DFT results

Si(111):H with one H per top Si, etch step (*Si)SiCl3 + Cl(g) → *Si• + SiCl4(g) (Cl• breaking the last Si-Si back bond; once the site has reacted with 2 HCl), 1.15 nm^2 surface supercell | r2SCAN+rVV10 (remark: not checked against measurements; the path was followed in a higher electronic state) | desorption energy of the gaseous product: 0.32 eV
(101) surface of α-cristobalite SiO2 bearing 2.4 trimethylsiloxy and 2.4 OH groups per nm², etch step (*O)Si(CH3)3 + H2O(g) → (*O)Si(CH3)2(OH) + CH4(g) (H2O replacing CH3), 1.63 nm^2 surface supercell | RPBE//r2SCAN+rVV10 (remark: not checked against measurements; includes a rearrangement after desorption) | desorption energy of the gaseous product: -0.50 eV
monoclinic HfO2(-111) with hydroxyl coverages of 2.3 OH/nm² (terminal) and 2.3 OH/nm² (bridging), reaction O-H* + (O)2Hf(NMe2)2* → (O)3Hf(NMe2)* + HNMe2 (later ligand exchange; following O-H* + Hf(NMe2)4 → O-Hf(NMe2)3* + HNMe2 and then O-H* + O-Hf(NMe2)3* → (O)2Hf(NMe2)2* + HNMe2; the grafted Hf is bonded to four O of the surface), periodic surface cell, 1.31 nm² | r2SCAN+rVV10 (remark: not checked against measurements; may be largely strain) | desorption energy of the gaseous product: 1.80 eV